Task: estimate the DFT-r2SCAN result for intermetallic Sc₂CrRe₃ (space group R3̄m, No. 166).
Answer: resistivity times mean free path along worst axis 56.4 ×10⁻¹⁶ Ω m²

Q: What does DFT-r2SCAN give for intermetallic Sc₈Zr₂In (space group C2/m, No. 12)?
A: The electrons per atom (filled shells, Sc 3d) is 1.8, the band centre from the Fermi level (filled shells, Sc 3d) is -0.97 eV, the electrons per atom (filled shells, Zr 4d) is 3.3, the band centre from the Fermi level (filled shells, Zr 4d) is -1.05 eV, the electrons per atom (filled shells, In 5s) is 1.3 and the band centre from the Fermi level (filled shells, In 5s) is -5.76 eV.